| Crystal | System | Functional | Remark | Average interatomic distance in the bonds that stretch [Å] | Longitudinal Cartesian force constant between the bonded atoms [eV/Å²] | H···N hydrogen-bond length [Å] |
|---|---|---|---|---|---|---|
| β-Si3N4(0001) with 6.0 NH2 and 6.0 NH per nm² | band of the N-H stretch of hydrogen-bonded NH bonded to two Si (the lower in wavenumber of 2 such; one mode per cell) at the reacting site after the step N-H* + SiH2I2 → N-SiH2I* + HI, 1.5 nm² cell | r²SCAN+rVV10 | the product may have lower forms | 1.029 | 34.6 | 1.89 |